{"compound": "orthorhombic NiRu₇Si₁₂", "space_group": "C222", "method": "r2SCAN", "remark": "doubtful: the cell and its end members may not have kept one structure", "enthalpy of mixing ΔH_mix from the P4̄c2 end members Ru₂Si₃ and Ni₂Si₃ [meV per atom]": 28.57}